{"compound": "interstitial F in amorphous In-Ga-Zn oxide (In:Ga:Zn = 1:1:2)", "system": "mean over sites", "method": "HSE06", "remark": "a learned potential made the glass; not checked against measurements; a lower hop is often missed; one hop doesn't show how mobile it is", "lowest single-hop barrier (charge -1, F moves to another place) [eV]": 1.10}